amorphous mixed oxide of indium, gallium and zinc in the atomic proportions 5:1:6, O atom (bonded to 4 In; 3.36 Å from the defect) at an O vacancy (charge +2; the missing O was bonded to 1 In and 3 Zn; nearest metals Zn at 2.2 Å, In at 2.3 Å, Zn at 2.3 Å, Zn at 2.9 Å and Zn at 3.7 Å) | r2SCAN (remark: not checked against measurements; a learned potential made the glass; includes a lasting rearrangement of the glass; without the cell's charged background, about 0.2 eV higher per unit of positive charge; with the core hole its sign may differ) | O 1s BE shift (initial state only) vs. mean O BE of the defect-free film 0.66 eV | initial-state contribution to the O 1s binding energy shift, referenced to the same atom with no defect present 0.24 eV
amorphous ternary oxide containing indium and zinc in a mole ratio of 5 to 1, O atom (bonded to 3 In; 3.89 Å from the defect) at an O vacancy holding two H (charge 0; as two H on metals; the missing O was bonded to 3 In; nearest metals In at 2.0 Å, In at 2.3 Å, In at 2.5 Å, Zn at 2.9 Å and In at 3.4 Å) | r2SCAN (remark: not checked against measurements; a learned potential made the glass; with the core hole its sign may differ) | O 1s BE shift (initial state only) vs. mean O BE of the defect-free film 0.20 eV | initial-state contribution to the O 1s binding energy shift, referenced to the same atom with no defect present 0.07 eV
amorphous ternary oxide containing gallium and zinc in a mole ratio of 1 to 1, O atom (bonded to 2 Ga and 1 Zn; 1.59 Å from the defect) at interstitial H (charge -1; as a hydroxyl; nearest metals Ga at 2.4 Å, Zn at 2.5 Å, Zn at 2.5 Å, Ga at 2.8 Å and Ga at 3.0 Å) | r2SCAN (remark: not checked against measurements; a learned potential made the glass; metals trap two of the electrons; without the cell's charged background, about 0.2 eV higher per unit of positive charge; with the core hole its sign may differ) | O 1s BE shift (initial state only) vs. mean O BE of the defect-free film -0.01 eV | initial-state contribution to the O 1s binding energy shift, referenced to the same atom with no defect present 0.29 eV
amorphous ternary oxide containing indium and zinc in a mole ratio of 2 to 1, O atom (bonded to 2 In and 2 Zn; 2.94 Å from the defect) at interstitial H (charge +1; as a hydroxyl; nearest metals Zn at 2.3 Å, In at 2.6 Å, In at 2.7 Å, In at 2.8 Å and In at 3.0 Å) | r2SCAN (remark: not checked against measurements; a learned potential made the glass; without the cell's charged background, about 0.2 eV higher per unit of positive charge; with the core hole its sign may differ) | O 1s BE shift (initial state only) vs. mean O BE of the defect-free film 0.30 eV | initial-state contribution to the O 1s binding energy shift, referenced to the same atom with no defect present 0.16 eV
amorphous mixed oxide of indium, gallium and zinc in the atomic proportions 2:1:3, O atom (bonded to 2 In and 2 Zn; 2.70 Å from the defect) at an O vacancy holding two H (charge 0; as two H on metals; the missing O was bonded to 4 In; nearest metals In at 2.2 Å, In at 2.3 Å, In at 2.4 Å, In at 2.8 Å and Zn at 3.0 Å) | r2SCAN (remark: not checked against measurements; a learned potential made the glass; with the core hole its sign may differ) | O 1s BE shift (initial state only) vs. mean O BE of the defect-free film 0.11 eV | initial-state contribution to the O 1s binding energy shift, referenced to the same atom with no defect present 0.24 eV
amorphous ternary oxide containing indium and gallium in a mole ratio of 3 to 1, O atom (bonded to 3 In and 1 Ga; 3.41 Å from the defect) at interstitial H (charge +1; as a hydroxyl; nearest metals Ga at 2.4 Å, In at 2.6 Å, In at 2.7 Å, In at 3.4 Å and In at 3.6 Å) | r2SCAN (remark: not checked against measurements; a learned potential made the glass; without the cell's charged background, about 0.2 eV higher per unit of positive charge; with the core hole its sign may differ) | O 1s BE shift (initial state only) vs. mean O BE of the defect-free film 0.07 eV | initial-state contribution to the O 1s binding energy shift, referenced to the same atom with no defect present 0.14 eV
amorphous In-Ga-Zn oxide (In:Ga:Zn = 2:3:1), O atom (bonded to 3 Ga; 3.47 Å from the defect) at interstitial H (charge +1; as a hydroxyl; nearest metals Ga at 2.4 Å, Ga at 2.5 Å, In at 2.7 Å, Ga at 2.9 Å and Ga at 3.0 Å) | r2SCAN (remark: not checked against measurements; a learned potential made the glass; without the cell's charged background, about 0.2 eV higher per unit of positive charge; with the core hole its sign may differ) | O 1s BE shift (initial state only) vs. mean O BE of the defect-free film 0.03 eV | initial-state contribution to the O 1s binding energy shift, referenced to the same atom with no defect present 0.16 eV
amorphous InGaZnO4 (cooled at 3 K/ps), O atom (bonded to 2 In and 1 Ga; 3.84 Å from the defect) at an O vacancy (charge +2; the missing O was bonded to 1 Ga and 2 Zn; nearest metals Zn at 2.1 Å, Ga at 2.1 Å, Zn at 2.9 Å, In at 2.9 Å and Ga at 3.1 Å) | r2SCAN (remark: not checked against measurements; a learned potential made the glass; includes a lasting rearrangement of the glass; without the cell's charged background, about 0.2 eV higher per unit of positive charge; with the core hole its sign may differ) | O 1s BE shift (initial state only) vs. mean O BE of the defect-free film -0.28 eV | initial-state contribution to the O 1s binding energy shift, referenced to the same atom with no defect present 0.11 eV
amorphous mixed oxide of indium, gallium and zinc in the atomic proportions 2:1:2, O atom (bonded to 2 In and 1 Zn; 2.94 Å from the defect) at an O vacancy (charge +2; the missing O was bonded to 2 In and 1 Zn; nearest metals In at 2.2 Å, In at 2.3 Å, Zn at 2.5 Å, Zn at 2.9 Å and Ga at 3.5 Å) | r2SCAN (remark: not checked against measurements; a learned potential made the glass; without the cell's charged background, about 0.2 eV higher per unit of positive charge; with the core hole its sign may differ) | O 1s BE shift (initial state only) vs. mean O BE of the defect-free film -0.05 eV | initial-state contribution to the O 1s binding energy shift, referenced to the same atom with no defect present 0.66 eV
amorphous In-Ga-Zn oxide (In:Ga:Zn = 1:2:1), O atom (bonded to 1 In, 2 Ga and 1 Zn; to 1 In, 1 Ga and 1 Zn without the defect; 3.33 Å from the defect) at interstitial H (charge -1; as a hydroxyl; nearest metals Ga at 2.3 Å, Ga at 2.3 Å, Zn at 2.8 Å, Zn at 3.0 Å and In at 3.0 Å) | r2SCAN (remark: not checked against measurements; a learned potential made the glass; metals trap two of the electrons, and in HSE06 such forms are almost never as stable as charge +1; includes a lasting rearrangement of the glass; without the cell's charged background, about 0.2 eV higher per unit of positive charge; with the core hole its sign may differ) | O 1s BE shift (initial state only) vs. mean O BE of the defect-free film -0.29 eV | initial-state contribution to the O 1s binding energy shift, referenced to the same atom with no defect present -0.27 eV
amorphous ternary oxide containing gallium and zinc in a mole ratio of 2 to 1, O atom (bonded to 1 Ga and 2 Zn; to 2 Ga and 2 Zn without the defect; 3.68 Å from the defect) at interstitial H (charge +1; as a hydroxyl; nearest metals Zn at 2.3 Å, Ga at 2.4 Å, Ga at 2.9 Å, Zn at 3.0 Å and Ga at 3.1 Å) | r2SCAN (remark: not checked against measurements; a learned potential made the glass; includes a lasting rearrangement of the glass; without the cell's charged background, about 0.2 eV higher per unit of positive charge; with the core hole its sign may differ) | O 1s BE shift (initial state only) vs. mean O BE of the defect-free film -0.12 eV | initial-state contribution to the O 1s binding energy shift, referenced to the same atom with no defect present -0.03 eV
amorphous ternary oxide containing indium and gallium in a mole ratio of 1 to 5, O atom (bonded to 2 In and 1 Ga; 2.75 Å from the defect) at an O vacancy (charge 0; the missing O was bonded to 3 Ga; nearest metals Ga at 1.5 Å, Ga at 2.0 Å, Ga at 2.1 Å, In at 3.5 Å and Ga at 3.7 Å) | r2SCAN (remark: not checked against measurements; a learned potential made the glass; with the core hole its sign may differ) | O 1s BE shift (initial state only) vs. mean O BE of the defect-free film -0.67 eV | initial-state contribution to the O 1s binding energy shift, referenced to the same atom with no defect present 0.24 eV
amorphous ternary oxide containing gallium and zinc in a mole ratio of 1 to 2, O atom (bonded to 4 Zn; 3.83 Å from the defect) at interstitial H (charge +1; as a hydroxyl; nearest metals Ga at 2.4 Å, Zn at 2.4 Å, Zn at 2.5 Å, Zn at 2.9 Å and Zn at 3.0 Å) | r2SCAN (remark: not checked against measurements; a learned potential made the glass; includes a lasting rearrangement of the glass; without the cell's charged background, about 0.2 eV higher per unit of positive charge; with the core hole its sign may differ) | O 1s BE shift (initial state only) vs. mean O BE of the defect-free film -0.48 eV | initial-state contribution to the O 1s binding energy shift, referenced to the same atom with no defect present 0.22 eV
Ga2O3 with an amorphous structure, O atom (bonded to 4 Ga; 3.78 Å from the defect) at an O vacancy holding one H (charge -1; as H on metal; the missing O was bonded to 3 Ga; nearest metals Ga at 1.9 Å, Ga at 2.0 Å, Ga at 2.2 Å, Ga at 3.0 Å and Ga at 3.2 Å) | r2SCAN (remark: not checked against measurements; a learned potential made the glass; metals trap two of the electrons; without the cell's charged background, about 0.2 eV higher per unit of positive charge; with the core hole its sign may differ) | O 1s BE shift (initial state only) vs. mean O BE of the defect-free film 0.17 eV | initial-state contribution to the O 1s binding energy shift, referenced to the same atom with no defect present -0.04 eV
amorphous ternary oxide containing indium and zinc in a mole ratio of 1 to 2, O atom (bonded to 1 In and 3 Zn; 3.31 Å from the defect) at an O vacancy holding one H (charge +1; as H on metal; the missing O was bonded to 2 In and 2 Zn; nearest metals Zn at 1.9 Å, In at 2.3 Å, Zn at 2.6 Å, In at 2.7 Å and Zn at 3.1 Å) | r2SCAN (remark: not checked against measurements; a learned potential made the glass; without the cell's charged background, about 0.2 eV higher per unit of positive charge; with the core hole its sign may differ) | O 1s BE shift (initial state only) vs. mean O BE of the defect-free film 0.04 eV | initial-state contribution to the O 1s binding energy shift, referenced to the same atom with no defect present 0.03 eV
amorphous ternary oxide containing indium and zinc in a mole ratio of 1 to 3, O atom (bonded to 4 Zn; 2.75 Å from the defect) at an O vacancy holding one H (charge -1; as H on metal; the missing O was bonded to 1 In and 3 Zn; nearest metals Zn at 1.9 Å, Zn at 2.0 Å, Zn at 2.1 Å, In at 2.2 Å and Zn at 3.1 Å) | r2SCAN (remark: not checked against measurements; a learned potential made the glass; it may ionize in a larger cell; metals trap two of the electrons, and in HSE06 such forms are almost never as stable as charge +1; without the cell's charged background, about 0.2 eV higher per unit of positive charge; with the core hole its sign may differ) | O 1s BE shift (initial state only) vs. mean O BE of the defect-free film -0.37 eV | initial-state contribution to the O 1s binding energy shift, referenced to the same atom with no defect present 0.00 eV